First-principles data

compound	case	theory	remark	lowest threshold displacement energy for a Frenkel pair, not necessarily of the struck atom, of 12 directions tried [eV]
antimony(III) telluride (Sb2Te3)	Sb primary knock-on atom (PKA), tetradymite structure, bonded to 6 Te, 140-atom cell at 0 K, at r2SCAN+rVV10's lattice	r2SCAN molecular dynamics	not checked against measurements; an atom ends near the limit at which its site counts as vacant	4.19